DFT results

Within r2SCAN, tetragonal Co<sub>2</sub>RhIr intermetallic in P4mm is found to have a mean Bader atomic volume of cobalt of 10.5 Å³, a mean Bader atomic volume of rhodium of 13.9 Å³ and a mean Bader atomic volume of iridium of 15.4 Å³.
monoclinic lithium gold fluoride LiAuF<sub>4</sub> in C2/c was studied in r2SCAN, where its mean Bader atomic volume of lithium equals 3.0 Å³, its mean Bader atomic volume of gold equals 17.4 Å³ and its mean Bader atomic volume of fluorine equals 14.1 Å³.
tetragonal hafnium nickel gallium antimonide Hf<sub>2</sub>Ni<sub>2</sub>GaSb in I-42d was studied in r2SCAN, where its mean Bader atomic volume of hafnium equals 14.6 Å³, its mean Bader atomic volume of nickel equals 16.6 Å³, its mean Bader atomic volume of gallium equals 18.7 Å³ and its mean Bader atomic volume of antimony equals 24.7 Å³.
Within r2SCAN, monoclinic La<sub>2</sub>Au<sub>7</sub>Al<sub>3</sub> intermetallic in P2/m is found to have a mean Bader atomic volume of lanthanum of 22.0 Å³, a mean Bader atomic volume of gold of 23.8 Å³ and a mean Bader atomic volume of aluminum of 10.6 Å³.
tetragonal Sr<sub>2</sub>Mg intermetallic in I4/mmm was studied in r2SCAN, where its mean Bader atomic volume of strontium equals 33.7 Å³ and its mean Bader atomic volume of magnesium equals 63.0 Å³.
Within r2SCAN, monoclinic bismuth scandium oxide BiScO<sub>3</sub> in C2/m is found to have a mean Bader atomic volume of bismuth of 19.7 Å³, a mean Bader atomic volume of scandium of 8.6 Å³ and a mean Bader atomic volume of oxygen of 14.4 Å³.
trigonal titanium tin oxide Ti<sub>2</sub>SnO<sub>6</sub> in P-31m was studied in r2SCAN, where its mean Bader atomic volume of titanium equals 6.7 Å³, its mean Bader atomic volume of tin equals 10.1 Å³ and its mean Bader atomic volume of oxygen equals 12.2 Å³.
NbFeCoAl in F-43m was studied in r2SCAN, where its mean Bader atomic volume of niobium equals 13.6 Å³, its mean Bader atomic volume of iron equals 15.9 Å³, its mean Bader atomic volume of cobalt equals 15.8 Å³ and its mean Bader atomic volume of aluminum equals 7.4 Å³.